Calculated properties

With r2SCAN, we obtain for CMo3Ni3 [Fd-3m, No. 227] a shear modulus μ of 122 GPa, a Young's modulus E of 319 GPa, a Poisson's ratio σ of 0.31, a mass density of 9.53 g cm⁻³, a B of 284 GPa and a universal elastic anisotropy (AU) of 0.00. With r2SCAN+rVV10, we obtain for Er6I10Ir [P-1, No. 2] a shear modulus μ of 15.2 GPa, a Young's modulus E of 37.2 GPa, a Poisson's ratio σ of 0.23, a mass density of 6.73 g cm⁻³, a B of 22.3 GPa and a universal elastic anisotropy (AU) of 0.36. With r2SCAN, we obtain for ZrNb5C5 [C2/m] a shear modulus μ of 166 GPa, a Young's modulus E of 409 GPa, a Poisson's ratio σ of 0.24, a mass density of 7.47 g cm⁻³, a B of 259 GPa and a universal elastic anisotropy (AU) of 0.17. With r2SCAN, we obtain for BGa2Ir3Mg3 [P-62m, No. 189] a shear modulus μ of 68.8 GPa, a Young's modulus E of 179 GPa, a Poisson's ratio σ of 0.30, a mass density of 10.6 g cm⁻³, a B of 148 GPa and a universal elastic anisotropy (AU) of 0.29. With r2SCAN, we obtain for AuMgP [P3m1, No. 156] a shear modulus μ of 19.1 GPa, a Young's modulus E of 52.9 GPa, a Poisson's ratio σ of 0.38, a mass density of 6.94 g cm⁻³, a B of 74.9 GPa and a universal elastic anisotropy (AU) of 4.8. Calculations on SrZn13 [Fm-3c, No. 226] with r2SCAN yield a shear modulus μ of 57.7 GPa, a Young's modulus E of 141 GPa, a Poisson's ratio σ of 0.22, a mass density of 7.04 g cm⁻³, a B of 85.1 GPa and a universal elastic anisotropy (AU) of 0.14. With r2SCAN+U, we obtain for Ca5O6V [C2/m, No. 12] a shear modulus μ of 85.4 GPa, a Young's modulus E of 208 GPa, a Poisson's ratio σ of 0.22, a mass density of 3.68 g cm⁻³, a B of 125 GPa and a universal elastic anisotropy (AU) of 0.07. With r2SCAN+rVV10, we obtain for CaSbSn [P4/nmm, No. 129] a shear modulus μ of 21.0 GPa, a Young's modulus E of 53.3 GPa, a Poisson's ratio σ of 0.27, a mass density of 5.06 g cm⁻³, a B of 38.0 GPa and a universal elastic anisotropy (AU) of 2.3.